| crystal | symmetry | method | L* value | CIE a* | colour coordinate b* | chroma C* |
|---|---|---|---|---|---|---|
| Y₂RhAuC | P4/mmm, No. 123 | r2SCAN | 75 | -2 | -1 | 2 |
| ZrAl₄C₄ | P3̄m1, No. 164 | r2SCAN | 58 | 13 | 7 | 15 |